DFT results

With r²SCAN+rVV10, we obtain for the reaction Hf(OtBu)4 → C16H35HfO4* + H* (by C-H scission; Hf(OtBu)4 = tetrakis(tert-butoxo)hafnium) at a full inhibitor layer of pyridine (bound by pyridine → pyridine*; 2.5 per nm²), less one molecule per cell, on Ru (0001), bare (1.57 nm² of surface per supercell) a C–H distance between the reacting atoms in the transition state of 1.55 Å, a H–Ru distance between the reacting atoms in the transition state of 1.70 Å and a C–Ru distance between the reacting atoms in the transition state of 2.29 Å.